Task: estimate the HSE06 hybrid DFT result for a neutral N vacancy (site 2 of 4) in GeSi2N4 in P21/m (28-atom cell) (remark: doubtful: the k-mesh, or the interpolation on it, may be too coarse).
Answer: calculated largest gap near E<sub>F</sub> 2.051 eV, calculated ε(lowest unoccupied) − ε(highest occupied) 0.000 eV, total magnetic moment per cell 0.000 μB and largest on-site spin moment 0.000 μB

Q: What does HSE06+D3(BJ) give for ordered Sn<sub>0.75</sub>Si<sub>0.25</sub>O<sub>2</sub> in Cmmm?
A: The calculated largest gap near E<sub>F</sub> is 2.783 eV and the calculated ε(lowest unoccupied) − ε(highest occupied) is 2.783 eV.